At the harmonic transition-state theory on r2SCAN+rVV10//rev-vdW-DF2 level, MeCpH(ads) → MeCp(ads) + H(ads) on Ir(100) (MeCpH: 1-methylcyclopentadiene) (remark: the same calculation in rev-vdW-DF2 missed its lab check on barriers) shows a decadic logarithm of the forward rate coefficient in s⁻¹ at 200 °C of 11.7, a decadic logarithm of the forward rate coefficient in s⁻¹ at 300 °C of 12.1, a decadic logarithm of the forward rate coefficient in s⁻¹ at 400 °C of 12.3, a lg(k_rev/s⁻¹) at 300 °C, site-normalised, unit coverages of 2.9 and a log10 of the reactive sticking probability at 300 °C of 0.0.